BiInSb2Te6 (Imm2)
functional: rSCAN
remark: doubtful: it includes the strain energy of another functional's geometry
ΔHf: -0.09 eV/atom